Within HSE06, an O vacancy in the near-interface region of amorphous Al2O3 on (001)-oriented bixbyite In2O3 (site in the amorphous Al2O3 film, 0.1 Å off interface 1, bonds to 2 aluminum and 2 indium) (remark: one site in one model; a metastable level; includes a wider rearrangement of the stack; not converged with the cell's size; this method missed its lab check) is found to have a transition level above valence band of bixbyite In2O3 (+1/0) of 2.51 eV, a transition level below conduction band of bixbyite In2O3 (+1/0) of 0.09 eV, a transition level above valence band of amorphous Al2O3 (+1/0) of 2.68 eV and a transition level below conduction band of amorphous Al2O3 (+1/0) of 2.76 eV.